Calculated properties

Q: What does HSE06 on r²SCAN geometries give for an In atom (bonded to 6 O; 2.57 Å from the defect) at interstitial H (charge -1; as a hydroxyl; nearest metals In at 2.5 Å, In at 2.6 Å, In at 2.6 Å, In at 2.8 Å and In at 2.9 Å) in amorphous In-Zn mixed oxide with a molar In-to-Zn ratio of 5:1 (remark: such values missed their lab check, which had only other elements; a learned potential made the glass; it may ionize in a larger cell; metals trap two of the electrons, and in HSE06 such forms are almost never as stable as charge +1)?
A: The ¹¹⁵In C_Q is 251 MHz.

Q: What does r2SCAN meta-GGA give for a Ga atom (bonded to 4 O; 3.66 Å from the defect) at an O vacancy holding one H (charge -1; as H on metal; the missing O was bonded to 2 Ga and 1 Zn; nearest metals Zn at 1.7 Å, Ga at 1.9 Å, Zn at 2.5 Å, Zn at 3.0 Å and Ga at 3.1 Å) in amorphous Ga-Zn mixed oxide with a molar Ga-to-Zn ratio of 1:1 (remark: not checked against measurements; a learned potential made the glass; metals trap two of the electrons; includes a lasting rearrangement of the glass; without the cell's charged background, about 0.2 eV higher per unit of positive charge; with the core hole its sign may differ)?
A: The Ga 1s binding energy shift in the initial-state approximation, relative to the Ga mean in the pristine film is -0.02 eV and the initial-state Ga 1s core-level binding energy shift relative to the same atom in the defect-free structure is -0.44 eV.

Q: What does HSE06 hybrid DFT give for P on O's site in bixbyite In2O3 [Ia-3] (charge +2, spin 1/2, about C1 symmetry, nucleus: O with 1 P at 1.61 Å and 2 In at 2.25 to 2.26 Å, 1.61 Å from the atom with the most spin) (remark: this charge is never the stable one)?
A: The ¹⁷O HFC principal value Aii (lowest in magnitude) is 6.96 MHz, the intermediate-magnitude principal value of the ¹⁷O hyperfine tensor is 7.70 MHz, the largest-magnitude principal value of the ¹⁷O hyperfine tensor is -48.1 MHz and the core spin-polarisation contribution to A_iso(¹⁷O) is 15.2 MHz.

Task: estimate the r2SCAN meta-GGA result for a Ga atom (bonded to 5 O; 2.51 Å from the defect) at interstitial H (charge +1; as a hydroxyl; nearest metals Ga at 2.5 Å, Ga at 2.5 Å, Ga at 3.3 Å, Zn at 3.4 Å and Ga at 3.5 Å) in amorphous In-Ga-Zn-O (In:Ga:Zn = 1:3:2) (remark: not checked against measurements; a learned potential made the glass; without the cell's charged background, about 0.2 eV higher per unit of positive charge; with the core hole its sign may differ).
Answer: Ga 1s binding energy shift in the initial-state approximation, relative to the Ga mean in the pristine film 0.66 eV and initial-state Ga 1s core-level binding energy shift relative to the same atom in the defect-free structure 0.49 eV

Q: What does r2SCAN meta-GGA give for Sn on Hf's site next to interstitial H in monoclinic HfO2 [P21/c] (net spin 1 μB at charge 0 and 0 μB at charge -1, in a metastable form at charge -1) (remark: one charge is never the lowest (negative U))?
A: The ΔQ in the one-dimensional configuration coordinate diagram (0/-1) is 1.92 amu^½ Å and the largest atom displacement on changing charge state, 0/-1 is 0.17 Å.

Q: What does transition-state theory with Eckart tunneling on ωB97M-V//ωB97X-D3(BJ) give for the gas-phase conversion of Sn(CH3)Cl3 to SnCl4 via protonolysis by HCl with release of CH4 (remark: this method missed its lab check on rates)?
A: The log10(k∞/cm³ molecule⁻¹ s⁻¹) at 100 °C is -34.2, the log10(k∞/cm³ molecule⁻¹ s⁻¹) at 200 °C is -29.9, the log10(k∞/cm³ molecule⁻¹ s⁻¹) at 300 °C is -27.0 and the log10(k∞/cm³ molecule⁻¹ s⁻¹) at 400 °C is -24.9.

Task: estimate the HSE06 on r²SCAN geometries result for an O atom (bonded to 3 Ga; 3.54 Å from the defect) at an O vacancy holding one H (charge +1; as H on metal; the missing O was bonded to 3 Ga; nearest metals Ga at 1.8 Å, Ga at 1.8 Å, Ga at 2.0 Å, Zn at 2.9 Å and Ga at 3.0 Å) in amorphous Ga-Zn oxide (Ga:Zn = 5:1) (remark: such values missed their lab check; a learned potential made the glass; the sign means little, as η is near 1).
Answer: ¹⁷O C_Q 3.81 MHz

Q: What does optB88-vdW//rev-vdW-DF2 give for Mo(s) formation from MoCl4(g) and 2 BH3(g) with 2 BHCl2(g) and 2 H2(g) as by-products (remark: this method missed its lab check, putting depositions too far uphill)?
A: The ΔE_elec of reaction is -2.77 eV, the Gibbs free energy of reaction at 200 °C and 1 bar partial pressure of each gas is -3.25 eV, the Gibbs free energy of reaction at 300 °C and 1 bar partial pressure of each gas is -3.33 eV and the Gibbs free energy of reaction at 400 °C and 1 bar partial pressure of each gas is -3.41 eV.

Q: What does rev-vdW-DF2 give for an ordered monolayer of the carboxylic acid C13H26O2 (R-COOH → RCOO* + H*, R = dodecyl, H* on a surface anion) on pristine (001) facet of monoclinic-phase ZrO2 (remark: not checked against measurements; the surface may rebuild to a lower form; a small difference, which magnifies errors; at one density or more, includes a rearrangement of the surface)?
A: The ΔE_rxn per additional molecule for a coverage change from 2.48 to 3.73 nm⁻² (exothermic if negative) is -3.1 eV.

Q: What does optB88-vdW//rev-vdW-DF2 give for N2 on Al-terminated Ni2Al3(10-11) (remark: the same calculation in rev-vdW-DF2 missed its lab check)?
A: The adsorption energy E_ads (negative = bound) is -1.35 eV and the formation energy ΔEf with respect to gaseous NH3 and H2 is 0.20 eV.

Task: estimate the RPBE//r²SCAN+rVV10 result for the reaction HI(g) → I(surface) + 1/2 H2(g) on initially bare CoSi2(111), ending in a Si-Co-Si trilayer, after adsorbing 8.2 I per nm² (1.10 nm² cell) (remark: not checked against measurements).
Answer: mean reaction energy between zero coverage and this coverage -0.52 eV

Q: What does DD-r²SCAN give for Mg on Ge's site in alpha-quartz GeO2 [P3121] (net spin 4 μB at charge +2 and 3 μB at charge +1, in a metastable form at charge +2 and +1) (remark: the same atoms are lower as another defect)?
A: The (2+/+) thermodynamic transition level above the valence band edge is 1.88 eV and the (2+/+) thermodynamic transition level below the conduction band edge is 5.94 eV.

Q: What does r²SCAN+rVV10//rev-vdW-DF2 give for the sublimation Ag3(C8H10F3N2)3(s) → Ag3(C8H10F3N2)3(g) (C8H10F3N2 has SMILES CC(C)(C)c1cc(C(F)(F)F)[n-]n1) (molecular crystal in P21/c with Z = 4 in the primitive cell, ordered approximant of a disordered structure) (remark: the same calculation in rev-vdW-DF2 missed its lab check on differences between like compounds)?
A: The static sublimation energy without vibrational contributions is 210.5 kJ mol⁻¹ and the latent heat of sublimation at 298 K, estimated by subtracting 2RT from the static energy is 205.5 kJ mol⁻¹.

Task: estimate the TASK result for an O vacancy near the interface of SiO2 on strain-relaxed Si0.25Ge0.75(001) (4.0 Å from interface 1 in a-SiO2, coordinated by 2 Si) (remark: one site in one model; shallow levels aren't counted).
Answer: charge state stable throughout the band gap of Si0.25Ge0.75 0.00 e

Task: estimate the LAK on r²SCAN geometries result for an O atom (bonded to 3 Ga; 3.56 Å from the defect) at interstitial H (charge +1; as a hydroxyl; nearest metals Ga at 2.4 Å, Ga at 2.4 Å, Ga at 2.6 Å, Ga at 2.7 Å and Ga at 3.4 Å) in amorphous Ga2O3 (remark: such values missed their lab check; a learned potential made the glass).
Answer: ¹⁷O C_Q -5.03 MHz

Q: What does HISS + transition-state theory with a kT/h prefactor give for a Ge dangling bond (backed by three Ge) near the interface of GeO2 on Ge(001) (0.9 Å into the Ge from interface 1, total charge 0, reaction: Ge-H + HCl → Ge-Cl + H2) (remark: one path at one site in one model; not checked against measurements)?
A: The log10 kf (kf in s⁻¹, ZPE-corrected) at 125 °C is -10.0, the log10 kf (kf in s⁻¹, ZPE-corrected) at 400 °C is -0.4, the log10(k_rev/s⁻¹) with zero-point energy correction at 125 °C is -2.3 and the log10(k_rev/s⁻¹) with zero-point energy correction at 400 °C is 4.1.

Task: estimate the r²SCAN on rescaled RPBE geometries result for Cl trapped at a vacancy in Fe [Im-3m] (ferromagnetic, Cl next to 14 Fe, including the vacancy's formation, Cl taken from HCl with release of H2) (remark: not checked against measurements; this functional tends to overestimate metals' moments).
Answer: solution energy without ZPE correction 2.54 eV and energy of solution E_sol corrected for zero-point vibrations using RPBE frequencies 2.50 eV

Q: What does HISS give for C on O's site with added H near the interface of amorphous Al2O3 on amorphous InGaZn4O7 (1.9 Å into the amorphous InGaZn4O7 from interface 1) (remark: one site in one model; a metastable level in HSE06; the passivant doesn't stay bonded at the defect; includes a wider rearrangement of the stack; the same calculation in HSE06 missed its lab check)?
A: The +4/+3 trap level above the valence band edge of amorphous InGaZn4O7 is 1.88 eV and the +1/0 trap level above the valence band edge of amorphous InGaZn4O7 is 2.05 eV.

Task: estimate the B2GP-PLYP-D3(BJ)//ωB97X-D3(BJ) result for the gas-phase dissociative ionization e⁻ + WO2(NEt2)2 → WO2(NEt2) + NEt2⁺ (rearranged) + 2 e⁻ (remark: not checked against measurements).
Answer: thermochemical threshold at 0 K 9.14 eV

Q: What does LAK on r²SCAN geometries give for a Ga atom (with a share of the trapped electrons; neighbours O at 1.89, 1.92 and 1.92 Å; nearest metal Zn at 2.57 Å; 1.57 Å from the defect) at an O vacancy (charge 0; the missing O was bonded to 1 In, 1 Ga and 2 Zn; nearest metals Ga at 1.6 Å, Zn at 1.7 Å, In at 2.1 Å, Zn at 2.6 Å and Ga at 3.3 Å) in amorphous In-Ga-Zn-O (In:Ga:Zn = 1:1:4) (remark: such values missed their lab check; a learned potential made the glass)?
A: The C_Q(⁷¹Ga) is -13.7 MHz and the asymmetry parameter of the nuclear quadrupole interaction is 0.21.

Task: estimate the r²SCAN with semicore states result for an O atom (bonded to 2 In and 2 Zn at 1.95 to 2.31 Å) in amorphous In-Zn mixed oxide with a molar In-to-Zn ratio of 1:3 (pristine structure from quench run 7) (remark: such values missed their lab check; a learned potential made the glass).
Answer: ¹⁷O C_Q 1.75 MHz

Task: estimate the ωB97M-V/C-PCM//B3LYP-D4 result for Si–O bond cleavage in SiF3-OSiH3 (a cluster model of SiO2) by H3PO4 in aqueous solution (6 added explicit waters, c(etchant) = 1 mol/L, along the associative path) (remark: this method missed its lab check).
Answer: reactant-complex free energy at 25 °C, referenced to the free reactants 52.5 kJ mol⁻¹, ΔG‡(TS1) vs. separated reactants (Si–O formation, 25 °C) 58.5 kJ mol⁻¹, Gibbs free energy of the first intermediate (adduct) relative to the separated reactants at 25 °C 27.7 kJ mol⁻¹, G_rel(TS2) at 25 °C (Si–O bond making, isolated reactants = 0) 37.7 kJ mol⁻¹, Gibbs energy ΔG of the 2nd intermediate (addition complex) relative to the infinitely separated reactants at 25 °C 11.7 kJ mol⁻¹ and free energy at 25 °C of the third activated complex (3 hydrogen transfers) with the separated reactants taken as zero 36.0 kJ mol⁻¹

Q: What does DFT (PBEsol) give for antipolar orthorhombic (Pbca) ZrO2 with Mg on 6.25% of the cation sites and compensating vacancies on 3.12% of the O sites (clamped to the polar phase's (111) plane at +2% biaxial strain, in its own lowest orientation, one quasi-random Zr30Mg2O62 cell) (remark: not checked against measurements)?
A: The computed bandgap energy (counting any defect levels) is 3.5 eV.

Q: What does r²SCAN+rVV10 on rescaled rev-vdW-DF2 geometries give for one Ru atom occupying the Al lattice site 2.1 Å below the Al/Ru-terminated (110) face of RuAl (remark: the same calculation in rev-vdW-DF2 missed its lab check on pure metals; the slab may have a lower magnetic state; magnetic, but relaxed without spin; reference state: magnetic, but relaxed without spin)?
A: The E_segr from a like site at 4.2 Å depth to this site (negative if exothermic) is 0.03 eV.

Q: What does rev-vdW-DF2//r²SCAN+rVV10 give for the reaction Ga(C2H5)3(g) + H* → Ga(C2H5)2* + C2H6(g) (exchange with a surface group; the molecule's C atom bonds to the surface group's H atom, and the rest of the molecule stays on the surface) at a surface P atom on H-covered In0.5Ga0.5P(001)-2×2 (one H on each dimer, 1.28 nm² cell) (remark: not checked against measurements; one random arrangement of the alloy)?
A: The activation barrier from the adsorbed state is 0.90 eV, the ETS relative to separated reactants is -0.26 eV, the reverse reaction barrier relative to the adsorbed product state is 1.22 eV and the maximum uphill energy along the full pathway through desorption, from any state to any later one is 0.90 eV.

Q: What does DFT (PBEsol) give for a single Zr adatom at a close-packed step of Ir(100) (remark: the same calculation in r2SCAN+rVV10 missed its lab check on barriers)?
A: The activation energy for adatom hopping on the upper terrace is 1.028 eV, the Ea for hopping along the step foot is 0.678 eV, the downhill hopping barrier across the step, from the upper edge is 1.791 eV, the Ehrlich–Schwoebel barrier for hopping (step-descent saddle energy minus terrace saddle energy) is 0.923 eV, the interlayer diffusion barrier by the exchange (push-out) mechanism, from the upper step edge is 1.606 eV and the step-edge (Ehrlich–Schwoebel) barrier for interlayer exchange, descent saddle minus terrace saddle is 0.738 eV.

Task: estimate the DD-RSH-CAM result for an interstitial hydrogen atom (H(i)) in ordered Mg0.75Cd0.25Te [#215] (ordered alloy) (remark: a lower state may be missing; spin-orbit coupling matters here, and is left out; this method missed its lab check).
Answer: (+/−) thermodynamic transition level above the valence band edge 1.76 eV and (+/−) thermodynamic transition level below the conduction band edge 1.59 eV

Q: What does harmonic transition-state theory on RPBE//rev-vdW-DF2 give for the dissociation of SiBr3N(CH3)2* into SiBr2N(CH3)2* and Br* on the Si-terminated HfSi(210) surface (lattice parameters b < c < a) (remark: a bond is so stretched that an adsorbate may be little more than its pieces; the saddle is mainly another motion than the bond's breaking)?
A: The log10(k_rev/s⁻¹) at 300 °C, per site at unit coverages is -1.8.

Q: What does r2SCAN meta-GGA give for an O atom (bonded to 1 In, 1 Ga and 2 Zn; 2.83 Å from the defect) at an O vacancy holding one H (charge -1; as H on metal; the missing O was bonded to 1 In, 1 Ga and 1 Zn; nearest metals Ga at 1.5 Å, Zn at 1.9 Å, In at 2.0 Å, Zn at 3.4 Å and Zn at 3.7 Å) in amorphous In-Ga-Zn-O (In:Ga:Zn = 2:1:2) (remark: such values missed their lab check; a learned potential made the glass; it may ionize in a larger cell; metals trap two of the electrons, and in HSE06 such forms are almost never as stable as charge +1)?
A: The ¹⁷O C_Q is 1.72 MHz and the asymmetry parameter of the nuclear quadrupole interaction is 0.83.

Q: What does r²SCAN-D4/SMD//B3LYP-D4 give for the aqueous cleavage of the In-O bond of InF2(H2O)-OIn(OH)2(H2O) (a cluster model of In2O3) by acid hydrolysis with H3O⁺ (3 further explicit waters, etchant at 1 mol/L, hydrolysis) (remark: this method missed its lab check; the metal has fewer neighbors than in many solids, so may react far more easily than its film; the metal may hold too few waters; ωB97M-V's barriers on metals are below measured ones; forms with a further bridge, which can be much lower, were left out)?
A: The ΔG‡(25 °C, largest rise from reactants or any earlier minimum) is 46.6 kJ mol⁻¹.

Task: estimate the harmonic transition-state theory on r²SCAN+rVV10//rev-vdW-DF2 result for the reaction Al(N(CH3)2)2(Cp)* → Al(N(CH3)2)2* + (Cp)* on Al/Cu-terminated θ-CuAl2(101) (remark: the same calculation in rev-vdW-DF2 missed its lab check on barriers; the surface itself rearranges; the saddle has no imaginary mode on a rigid slab).
Answer: log₁₀ of the forward rate constant kf (s⁻¹) at 200 °C 9.7, log₁₀ of the forward rate constant kf (s⁻¹) at 300 °C 10.3 and log₁₀ of the forward rate constant kf (s⁻¹) at 400 °C 10.7

Task: estimate the r2SCAN meta-GGA result for an In atom (bonded to 6 O; 3.96 Å from the defect) at an O vacancy (charge +2; the missing O was bonded to 2 In and 2 Zn; nearest metals Zn at 2.2 Å, Zn at 2.7 Å, In at 2.8 Å, In at 3.0 Å and Zn at 3.1 Å) in amorphous In-Zn mixed oxide with a molar In-to-Zn ratio of 1:2 (remark: not checked against measurements; a learned potential made the glass; without the cell's charged background, about 0.2 eV higher per unit of positive charge; with the core hole its sign may differ).
Answer: In 1s binding energy shift in the initial-state approximation, relative to the In mean in the pristine film 0.25 eV and initial-state In 1s core-level binding energy shift relative to the same atom in the defect-free structure 0.27 eV